Computed values

C3Hf2Zr [Pnma, No. 62] | DFT (r2SCAN) | bulk modulus B: 241 GPa
BiCl6CsHg [P312, No. 149] | r2SCAN shifted to the HSE06 gap + SOC | ordinary refractive index at 589 nm: 1.91 | refractive index along the c axis at 589 nm: 1.88